Calculated properties

## orthorhombic B4PAs2Sb (space group Pmm2), biaxially strained by +1% in the (100) plane
DFT-r2SCAN results
cell parameter a: 3.407 Å
unit-cell edge length b: 3.453 Å
unit-cell parameter c: 9.820 Å
crystallographic density Dx: 4.970 g/cc
⟨dNN⟩: 2.081 Å
minimum distance from P to its nearest neighbors: 2.031 Å

## tetragonal Ca8AgAu3 (space group P422)
rev-vdW-DF2 results
remark: doubtful
mean density of states in a window of roughly ±0.4 eV centred on EF: 0.757 states/eV per atom

## monoclinic KNa2POS3 (space group Cm), biaxially strained by +1.5% in the (001) plane
DFT-r2SCAN results
static k value: 7.4

## rhombohedral K2PbSe2O8 (space group R-3m), biaxially strained by -0.8% in the (11-20) plane
TPSSh results
calculated electronic band gap: 4.77 eV

## cubic ordered Sr0.25Ca0.75O (space group P-43m)
DFT-PBEsol results
G_VRH: 17.97 GPa
VRH Young's modulus: 50.04 GPa
highest zone-center phonon frequency of the computed cell: 444.2 cm-1
enthalpy of mixing ΔH_mix from the F-43m end members CaO and SrO: 10.24 meV/atom
Poisson's ratio νH in the Hill approximation: 0.392
polycrystalline longitudinal sound velocity: 5.724 km/s

## tetragonal W2IrRu (space group I4/mmm), constrained to the W2IrCo lattice
DFT-r2SCAN results
mean density of states in a window of roughly ±0.2 eV centred on EF: 0.671 states/eV per atom
average band velocity magnitude at EF: 6.860 10⁵ m/s

## Ba4N2HI (space group R-3m)
PBE0+SOC results
calculated electronic band gap: 2.70 eV

## tetragonal TiGa2Al (space group I-4m2), constrained to the ZrGa2Al lattice
DFT-PBEsol results
ρab (phonon-limited, 300 K): 14.42 μΩ cm
phonon-limited resistivity along the c axis at 300 K: 17.48 μΩ cm
electron-phonon coupling parameter: 0.241
electron mean free path at 300 K: 10.37 nm

## hexagonal WH (space group P6_3/mmc), biaxially strained by -4.5% in the (0001) plane
MACE-MPA-0 (machine-learned potential) results
remark: without LO-TO splitting
maximum zone-center phonon frequency (no LO-TO splitting): 1125 cm-1

## monoclinic GaBN2 (space group Cm)
PET-OMAD-S (machine-learned potential) results
G_VRH: 162.0 GPa
VRH Young's modulus: 400.1 GPa
highest zone-center phonon frequency of the computed cell: 1003 cm-1
enthalpy of mixing ΔH_mix from the P63mc end members GaN and BN: 344.5 meV/atom
Poisson's ratio νH in the Hill approximation: 0.235
empirical-model Hv: 24.46 GPa

## hexagonal Rh2B3 (space group P6_3/mmc)
DFT-PBEsol results
C33: 579.5 GPa
C44: 132.3 GPa
Poisson's ratio νH in the Hill approximation: 0.356
polycrystalline longitudinal sound velocity: 6.903 km/s
speed of sound (shear waves, polycrystal): 3.264 km/s
elastic-constant Debye temperature TD: 514.7 K

## rhombohedral SnCl3 (space group R-3)
r2SCAN+D3(BJ) results
remark: without LO-TO splitting
maximum zone-center phonon frequency (no LO-TO splitting): 376 cm-1

## hexagonal TlCoCl3 (space group P6_3/mmc), biaxially strained by -2.4% in the (10-10) plane
DFT-HSE06 results
volume per atom: 25.0 Å³ per atom

## tetragonal LaRu2Si2N (space group I4/mmm), +1.5% axial strain in the [110] direction
DFT-PBEsol results
mean density of states in a window of roughly ±0.2 eV centred on EF: 0.276 states/eV per atom
strain energy Es: 1.882 meV/atom
uniaxial normal stress (compression negative): 2.547 GPa

## tetragonal MgCdGe2Bi4 (space group I-4)
PET-OMat-S (machine-learned potential) results
formation energy per atom: 0.14 eV per atom

## Ge2Sn4SiC (space group Amm2), +0.8% uniaxial strain along [100]
PET-MAD-S 1.6 (machine-learned potential) results
volume per atom: 25.1 Å³ per atom